With HSE06+D3, we obtain for AlSe (space group R-3m) a calculated density of 3.453 g/cm³, an average distance from each atom to its closest neighbor of 2.444 Å, an a of 3.749 Å, a c-axis lattice parameter of 25.12 Å and an average Al-site bond length (first coordination sphere) of 2.444 Å.
Calculations on YAl2 (space group P6/mmm) (+1% biaxial strain in the (0001) plane) with LDA yield a volume per atom of 20.1 Å3/atom.
With DD-PBE0, we obtain for Br6 Cs1 Hg1 In1 (space group P312) a calculated E_gap of 4.64 eV.
Calculations on beta-InSe with LDA yield a volume per atom of 28.4 Å3/atom.
With LDA, we obtain for C3 Ge1 Si6 Sn2 (space group Fmm2) (remark: doubtful: it includes the strain energy of another functional's geometry) a mixing energy relative to Si2CSn and Si2CGe in the Fmm2 structure of -0.093 meV per atom.
With TASK, we obtain for Al2 Au2 S1 Se3 (space group C2) a hole conductivity effective mass (directional harmonic mean) of 1.189 m_e.
Calculations on Sr4SnTe5 (space group I4/mmm) (+1.5% uniaxial strain along [001], other dimensions held) with evGW0@PBEsol yield a calculated E_gap of 1.28 eV.
Calculations on Bi1 Cl6 In1 (space group P312) with BEEF-vdW yield a bulk elastic modulus of 12 GPa.
Calculations on Au2 Ca1 F8 (space group C2/m) with rVV10 yield a lowest optical phonon frequency at Γ (imaginary shown as negative) of -26.37 1/cm.
Calculations on AlVO4 (space group F-43m) (+1% biaxial strain in the (001) plane) with MS2 yield a volume per atom of 21.3 Å3/atom.
With HSE06, we obtain for Ag1 As2 Ga3 S2 (space group P-4m2) (remark: without LO-TO splitting) a highest Γ-point phonon frequency of 340 1/cm.
With HSE06, we obtain for B1 C4 Cu1 N4 (space group P-43m) (-1.5% uniaxial strain along [001]) a lowest optical phonon frequency at Γ (imaginary shown as negative) of 88.27 1/cm.